Computed values

Task: estimate the r2SCAN+rVV10 result for the reaction O-H* + RuO4 → O-RuO3(OH)* at a full inhibitor layer of butyl(dimethylamino)dimethylsilane (bound by SiMe2(nBu)(NMe2) + H* → SiC6H15* + C2H7N; 2.1 per nm²) on a-SiO2 with a surface OH coverage of 4.1 per nm² (1.45 nm² cell) (remark: not checked against measurements; one patch of a glass that a learned potential made; the slab has a lower form).
Answer: transition-state energy relative to the separated reactants 0.99 eV, energy barrier with respect to the adsorbed state 1.59 eV, change in transition-state energy on inhibition, inhibited minus uninhibited, most favourable site on each surface 0.35 eV and reaction energy from the separated reactants to the adsorbed products 0.76 eV